- ZrNb2SiC4 in R3m: r2SCAN meta-GGA energy of formation -0.38 eV per atom
- Lu4GeAsSe2 in P2/m: HSE06 hybrid DFT density of states within about 0.2 eV of the Fermi level 0.164 states/eV per atom
- LiAgCrO4 in I-4, +2.4% [001] uniaxial strain: r2SCAN meta-GGA median energy of the optical transitions 4.478 eV, energy relative to the unstrained cell 0.644 meV/atom, uniaxial stress, positive in tension 0.587 GPa
- TiSi3C4 in Amm2: HSE06 hybrid DFT theoretical smallest direct gap 2.555 eV
- NaAlS2 in P-3m1: r2SCAN meta-GGA elastic constant C33 123.7 GPa, elastic constant C44 31.13 GPa, Poisson's ratio (Hill average) 0.238, longitudinal speed of sound in a polycrystal 6.792 km/s, transverse speed of sound in a polycrystal 3.984 km/s, elastic Debye temperature 501.6 K
- C20H20AsF6O4S12 in P-1, 4 GPa: OFR2 density of states within about 0.4 eV of the Fermi level 0.066 states/eV per atom
- Lu2ScAuO6 in P-1: SevenNet-0 (machine-learned potential) bulk modulus 151 GPa
- H2GaCl5 in P1: PBEsol+D3(BJ) theoretical smallest direct gap 4.338 eV